Q: What does PBE+D3(BJ) give for WReS2Se2 (P3m1)?
A: The volume is 18.2 Å³/atom.

Q: What does PET-OMat-S (machine-learned potential) give for Sr3PBi (P-6m2)?
A: The elastic constant C44 is 8.63 GPa.